[GGA-PBEsol] PRuSe (space group P2_1/c), external pressure of 12 GPa: lowest optical phonon at the zone centre (negative if imaginary) = 137.3 cm⁻¹
[rVV10] Mo3Se4Te2 (space group P-3m1): lowest optical phonon at the zone centre (negative if imaginary) = 12.25 cm⁻¹
[GGA-PBEsol] GdGaO3 (space group R-3c): formation energy = -2.7 eV/atom
[GGA-PBEsol] ordered V5In0.5Ga0.5 (space group C2/m): density of states within about 0.4 eV of the Fermi level = 0.979 states/eV per atom, shear modulus (Hill average) = 71.35 GPa, Young's modulus (Hill average) = 188.9 GPa, highest zone-centre vibration of the computed cell = 334.6 cm⁻¹, energy of mixing from V5In and V5Ga in the Cmmm structure = 9.664 meV/atom, Poisson's ratio (Hill average) = 0.324
[MACE-MPA-0 (machine-learned potential)] intermetallic Ni2Pt2Al (space group C2/m): formation energy = -0.5 eV/atom
[GGA-PBEsol] ordered GaAs0.5Sb0.5 (space group P3m1), +2.4% [11-20] uniaxial strain: lowest optical phonon at the zone centre (negative if imaginary) = 36.06 cm⁻¹
[PET-OMAD-S (machine-learned potential)] AlGa2InP3Sb (space group Cm): volume = 23 Å³/atom
[GGA-PBEsol] In3GaN2Sb2 (space group Cm): volume = 22 Å³/atom